formula & symmetry & case & theory & remark & result \\
\hline
ScNb2Si & P4/mmm & - & PET-OMat-S (machine-learned potential) & doubtful: the cell is unstable against strain in DFT & incompressibility 127 GPa \\
CdSe & #136 & +3.6% [110]/[001] shear strain & r²SCAN & - & energy relative to the unstrained structure 1.396 meV/atom; shear component of the stress tensor 0.410 GPa \\